Calculated properties

| crystal | system | functional | remark | stretching force constant between Hf and O (the 3 nearest O) [eV/Å²] | stretching force constant between Hf and O (the 4th to 6th nearest O) [eV/Å²] |
|---|---|---|---|---|---|
| α-Al2O3 | hafnium on the aluminum site, neutral charge state with 1 unpaired electron | DFT-PBEsol | the force constants are rough; sensitive to a small gap between the defect's levels | 11.5 | 6.7 |